formula  space group  system  method  remark  solution energy at the highest saddle (against bulk Co) [eV]
WSi2  No. 139  interstitial Co diffusion  PBEsol on r2SCAN geometries  not checked against measurements; may not be converged with the cell's size  5.83